First-principles data

Calculations on NaCdI3 (space group C2/m) with rVV10 (remark: doubtful) yield an a-axis length of 15.85 Å, a c lattice constant of 10.41 Å and a conventional unit cell angle β of 99.72 degrees. Calculations on CoRhPt4Al6 (space group I4/mmm) with PET-OMat-S (machine-learned potential) (remark: without LO-TO splitting) yield a top zone-centre optical mode of 338 cm-1. With MS1, we obtain for SrAg<sub>2</sub>Te<sub>2</sub> (strontium silver telluride) (space group P-3m1) a conduction-band effective mass of 0.12 m_0. Calculations on ScSbS<sub>2</sub> (space group P1) with r²SCAN yield a formation enthalpy of -1.42 eV/atom.